First-principles data

tetragonal intermetallic PdAuAgIn (I-4m2, #119), platinum-on-palladium substitution, substitution level 1/8 by DFT-PBEsol → energy of substitution 0.3 eV